| formula | symmetry | functional | Pd 4d electron count per atom (filled states) | occupied Pd 4d band center relative to the Fermi level [eV] | Al 3p electron count per atom (filled states) | occupied Al 3p band center relative to the Fermi level [eV] |
|---|---|---|---|---|---|---|
| PdAl | P2_13, no. 198 | DFT (r2SCAN) | 9.3 | -3.81 | 2.1 | -3.88 |